Calculated properties

Task: estimate the DFT-PBEsol result for Sr4H5F3 in P-43m.
Answer: electron effective mass m* 1.10 m_e

Q: What does DFT-HSE06 give for Al3InPAsSb2 in Amm2?
A: The electron effective mass m* is 0.17 m_e.

Q: What does DFT-r2SCAN give for orthorhombic Cu$_{2}$HgS$_{2}$Se$_{2}$Si in Fmm2, no. 42?
A: The electron effective mass m* is 0.14 m_e.

Task: estimate the MVS result for orthorhombic AsK$_{3}$Na$_{6}$P$_{2}$ in Immm, no. 71.
Answer: electron effective mass m* 0.19 m_e

Task: estimate the DFT-r2SCAN result for LaPbO2Cl in P21/m.
Answer: electron effective mass m* 0.71 m_e

Task: estimate the TASK result for tetragonal LaO$_{2}$SSc in P4mm, no. 99.
Answer: electron effective mass m* 0.85 m_e

Task: estimate the r2SCAN+D3(BJ) result for triclinic AuInTe$_{2}$ in P1, no. 1.
Answer: electron effective mass m* 0.36 m_e

Task: estimate the DFT-r2SCAN result for orthorhombic Li$_{3}$Na$_{3}$Po$_{2}$Te in Imm2, no. 44.
Answer: electron effective mass m* 0.20 m_e